Calculated properties

* H-terminated Si(100)-(2×1), one H per dimer atom, etch step H2O2(g) → H2O (near the surface, with no covalent bond to it) + O (on a further Si and a further Si), with the surface's Si-Si parted (the first reaction of H2O2 near the Si-Ge back bond of (*Ge)2(*SiH)SiH; Ge in place of two of the site's Si neighbours), 1.18 nm² cell: r2SCAN+rVV10 (remark: this method missed its lab check on barriers; another bond may react more easily) forward activation barrier starting from the adsorbed reactant 0.73 eV, E_TS − E_separated reactants 0.44 eV, reverse activation barrier, E_a,rev 5.38 eV, overall activation barrier (maximum energy increase from any state to a subsequent one) 0.73 eV
* the reaction CCN* → CN* + C* on Si-terminated NiSi2(111): harmonic transition-state theory on rev-vdW-DF2 (remark: this method missed its lab check on barriers) lg(k_fwd/s⁻¹) at 200 °C -6.9, lg(k_fwd/s⁻¹) at 300 °C -3.2, lg(k_fwd/s⁻¹) at 400 °C -0.6, base-10 logarithm of the per-site reverse rate constant in s⁻¹ at 300 °C and unit coverages 5.4
* amorphous Si3N4 with surface densities of 4.3 NH2 and 4.3 NH per nm², reaction Mo(CO)6 → MoC6O6(NH2)* (in which the surface's Si-N bond parts, with what it took from the surface in brackets) at a full inhibitor layer of acetylacetone (enol) (bound by Hacac + NH2* → C5H7O2* + NH3; 3.4 per nm²), 1.16 nm² cell: optB88-vdW//r2SCAN+rVV10 (remark: not checked against measurements; from a constrained structure, not a true saddle; its edge-sharing tetrahedra may be unusually reactive; one patch of a glass that a learned potential made; the slab has a lower form) energy of the transition state with respect to the separated reactants 3.83 eV, E_TS − E_IS, with the adsorbed state as initial state (IS) 4.45 eV, ΔE‡ shift of the TS level by the inhibitor (inhibited − uninhibited, best site on each) 2.92 eV
* Al2O3 on In0.5Ga0.5As(001) (cation-term.), As atom (bonded to 2 Ga at 2.48 Å and 2 In at 2.62 to 2.63 Å; 7.9 Å into the In0.5Ga0.5As from the interface) in a stack: HSE06 ΔSCF (remark: atoms' shifts narrowly missed their lab check; one small model of the interface; the alloy is an ordered stand-in) E_B − ⟨E_B⟩ for As 3d (average taken inside the In0.5Ga0.5As) 0.01 eV
* the reaction Mo(CH3C(CH2)(CH3)N)* → Mo* + CH3C(CH2)(CH3)N* on Si-terminated Mo3Si(110): harmonic transition-state theory on optB88-vdW//rev-vdW-DF2 (remark: the same calculation in rev-vdW-DF2 missed its lab check on barriers; the saddle has no imaginary mode on a rigid slab; an earlier saddle may be higher) lg(k_fwd/s⁻¹) at 200 °C 5.0, lg(k_fwd/s⁻¹) at 300 °C 6.4, lg(k_fwd/s⁻¹) at 400 °C 7.4, base-10 logarithm of the per-site reverse rate constant in s⁻¹ at 300 °C and unit coverages 7.1
* 3C-CSi (space group F-43m, no. 216), vacancy–O defect pair (V_{Si}–O_{C}), 3C polytype, charge 0, spin 1, about C3v symmetry, nucleus: Si with 4 C at 1.88 to 1.89 Å, 4.65 Å from the atom with the most spin, mean of 3 alike: HSE06 (remark: the isotropic part lacks core polarization) ²⁹Si isotropic hyperfine coupling constant -1.35 MHz, anisotropic ²⁹Si hyperfine constant b (A∥ = a + 2b) -0.34 MHz
* CoSi2 (space group Fm-3m), fluorite-type structure, in uniaxial strain normal to (110), lateral lattice held: r²SCAN (remark: past the first instability in r2SCAN) frequency of the softest non-translational phonon mode in a small supercell under 15% tensile strain (negative values denote imaginary modes) 1.26 THz, frequency of the softest non-translational phonon mode in a small supercell under 18% tensile strain (negative values denote imaginary modes) -0.80 THz
* Cu (space group Fm-3m, no. 225), freestanding 1.15-nm-diameter nanowire oriented along the [110] direction, 23 atoms per repeat: PBEsol on rescaled r2SCAN geometries (remark: this method missed its lab check on elements' work functions) work function 4.61 eV
* bare TiSi2(001) in the C54 phase, reaction Ru(tmm)(CO)3 → Ru(tmm)(CO)2* + CO* (Ru(tmm)(CO)3 = tricarbonyl(trimethylenemethane)ruthenium) at a full inhibitor layer of 3-hexyne (bound by hexyne → C6H9* + H*; 2.6 per nm²), 1.57 nm² cell: r2SCAN+rVV10 (remark: not checked against measurements; an unconfirmed saddle; the slab has a lower form) energy of the transition state with respect to the separated reactants 0.99 eV, E_TS − E_IS, with the adsorbed state as initial state (IS) 1.42 eV, ΔE‡ shift of the TS level by the inhibitor (inhibited − uninhibited, best site on each) 3.38 eV
* bare Mo(110), surface Mo atom (bonded to 10 Mo, and to N of the adsorbate; 0.1 Å above the adsorbate-free surface's top heavy atom; one of 4 alike) beside the adsorbed product of the step Ti(NMe2)4 → Ti(NMe2)3* + NMe2*, coverage 0.89 per nm²: r2SCAN ΔSCF on r2SCAN+rVV10 geometries (remark: its lab check passed, but had no case like this; the product may have lower forms) Mo 3d5/2 core-level binding energy (CLBE, Fermi-level reference, aligned to one measured peak) 227.76 eV, XPS chemical shift of Mo 3d5/2 from the substrate component -0.14 eV, initial-state contribution to the substrate-referenced molybdenum 3d5/2 binding-energy shift -0.03 eV, final-state contribution to the Mo 3d5/2 core-level shift relative to the substrate peak -0.11 eV
* SiICH2CHCH2* dissociation into CH2CHCH2* and SiI* on the Ni/Si-terminated NiSi(111) surface: harmonic transition-state theory on optB88-vdW//rev-vdW-DF2 (remark: the same calculation in rev-vdW-DF2 missed its lab check on barriers; the surface itself rearranges) lg(k_fwd/s⁻¹) at 200 °C 4.2, lg(k_fwd/s⁻¹) at 300 °C 5.9, lg(k_fwd/s⁻¹) at 400 °C 7.2
* H⁻ + Ir(CO)3⁺ ion-pair channel of gas-phase IrH(CO)3 under electron impact: ωB97M-V//ωB97X-D3(BJ) (remark: not checked against measurements) thermodynamic threshold (T = 0 K) 10.18 eV
* 4-monolayer-thick WSe2 film stacked AbA/BcB/AbA/BcB from bottom to top, sites lettered from the bottom, anions in capitals, doped by two symmetric gates, carriers at 300 K, atoms held fixed: LDA (remark: not checked against measurements) fractional carrier population of layer 3 from the bottom at an n-type doping of 1×10¹³ cm⁻² 0.37, fractional carrier population of layer 4 from the bottom at an n-type doping of 1×10¹³ cm⁻² 0.15, fractional carrier population of layer 1 from the bottom at an n-type doping of 3×10¹³ cm⁻² 0.23, fractional carrier population of layer 2 from the bottom at an n-type doping of 3×10¹³ cm⁻² 0.26, fractional carrier population of layer 3 from the bottom at an n-type doping of 3×10¹³ cm⁻² 0.33, fractional carrier population of layer 4 from the bottom at an n-type doping of 3×10¹³ cm⁻² 0.18
* amorphous InGaZnO4 cooled from the melt at 3 K/ps, O atom (bonded to 2 In and 1 Ga at 1.83 to 2.24 Å), defect-free, quenched sample 1: LAK on r2SCAN geometries (remark: such values missed their lab check; a learned potential made the glass) oxygen-17 quadrupolar coupling C_Q 4.61 MHz
* aqueous cleavage of the In-O bond of [In(OH)3-OSi(OH)3]⁻ (a cluster model of a silicate of In) by F⁻, 3 further explicit waters, etchant at 1 mol/L, a path on which the metal first binds the new group: ωB97M-V/SMD//B3LYP-D4 (remark: this method missed its lab check; continuum solvation is poor at so high a charge; includes the metal's uptake of water; the metal may hold too few waters; forms with a further bridge, which can be much lower, were left out) reactant-complex free energy at 25 °C, referenced to the free reactants 14.6 kJ/mol, first transition-state free energy referenced to the reactants at infinite separation (indium–fluorine bond formation, 25 °C) 27.6 kJ/mol, Gibbs free energy of the first intermediate (bond intact, new non-water ligand on the metal) relative to the separated reactants at 25 °C 8.0 kJ/mol, Gibbs free energy of TS2 (2 H transfers) relative to the separated reactants at 25 °C 41.1 kJ/mol, second-intermediate free energy referenced to the free reactants (bond not yet broken, entering group other than water bonded to the metal, 25 °C) 33.8 kJ/mol, TS3 free energy vs. free reactants (In-O bond rupture, 25 °C) 39.0 kJ/mol
* AlB2-type B2V (space group P6/mmm, no. 191), averaged over orientations, single crystal with fully diffuse surfaces: PBEsol + a Boltzmann size-effect model (remark: not checked against measurements; its bulk resistivity comes from a calculation that missed its lab check) line resistivity at 295 K (5 nm CD, aspect ratio 1) 21.2 μΩ·cm, line resistivity at 295 K (10 nm CD, aspect ratio 1) 14.1 μΩ·cm, line resistivity at 295 K (20 nm CD, aspect ratio 1) 10.6 μΩ·cm, line resistivity at 295 K (50 nm CD, aspect ratio 1) 8.52 μΩ·cm
* zinc blende Si0.5Ge0.5, Zn substitutional on Si (Zn_{Si}), an ordered alloy, in its lowest form at each charge: DD-r2SCAN (remark: not checked against measurements) relaxation volume in charge state -2 with the Fermi level at the valence band maximum 3.0 Å^3, V_rel (q = -2, E_F = CBM) 8.3 Å^3, slope of defect formation energy vs. (001) biaxial tensile strain, charge state -2, Fermi level at VBM -21 meV/%, dE^f/dε under [110] uniaxial tension, charge state -2, E_F = E_V -10 meV/%
* gaseous SF3Cl⁺, doublet, in loosely held pieces, cation of: chlorotrifluorosulfur: ωB97X-D3(BJ) Hirshfeld charge of the sulfur atom 0.73 e, Hirshfeld charge q(F) per atom 0.05 e, Hirshfeld charge of the chlorine atom 0.13 e, Hirshfeld N_α − N_β for the S atom 0.00, Hirshfeld spin population on each F atom 0.00, Hirshfeld N_α − N_β for the Cl atom 1.00
* amorphous ternary oxide containing gallium and zinc in a mole ratio of 1 to 2, Zn atom (bonded to 4 O; 2.36 Å from the defect) at interstitial H (charge -1; as a hydroxyl; nearest metals Zn at 2.4 Å, Ga at 2.5 Å, Zn at 2.5 Å, Zn at 2.5 Å and Ga at 3.0 Å): HSE06 on r2SCAN geometries (remark: such values missed their lab check; a learned potential made the glass; metals trap two of the electrons, and in HSE06 such forms are almost never as stable as charge +1) zinc-67 quadrupolar coupling C_Q -30.4 MHz
* surface reaction CH3OH(ads) + O(ads) → CH3O(ads) + OH(ads) on Ru(0001): RPBE//rev-vdW-DF2 activation barrier with respect to the separately adsorbed reactants 0.53 eV
* 2×1-reconstructed clean Ge(001), reaction Al (adatom) + Ge (top layer) → Al (top layer) + Ge (adatom) (an adatom's exchange into the top layer), 2.56 nm² cell: RPBE//r2SCAN+rVV10 (remark: not checked against measurements) reaction energy ΔE -0.05 eV, reaction energy to the product at the most stable site found -0.06 eV
* interstitial C at the asymmetric 52.2° grain boundary (3 -4 0)/(2 -11 10) (Σ75) in CsCl-type RuAl, site ranked 16 of 125 from the most stable by a learned potential, 0.75 solute atoms per nm²: PBEsol (remark: not checked against measurements) energy change on segregation from the most stable site in bulk RuAl (negative for binding) -0.48 eV
* Rh (space group Fm-3m, no. 225), Cu dissolved: RPBE on r2SCAN geometries (remark: the same calculation in r2SCAN missed its lab check on differences between solutes) equilibrium activation enthalpy of vacancy-assisted diffusion, with its most stable site as the zero of energy 3.26 eV
* HfVSi (space group P4/nmm), r2SCAN structure: LAK + Boltzmann transport with a constant relaxation time (remark: the same calculation in r2SCAN missed its lab check on Hall coefficients for a constant mean free path; so anisotropic that a polycrystal's value can lie far from the mean) weak-field ordinary Hall coefficient at 295 K with the magnetic field along the a axis 2.90 ×10⁻¹⁰ m³/C, low-field ordinary Hall coefficient R_H at 295 K for B ∥ c 0.168 ×10⁻¹⁰ m³/C, ordinary Hall coefficient R_0 in the weak-field limit at 295 K, averaged over directions (negative for electron-like carriers) 1.99 ×10⁻¹⁰ m³/C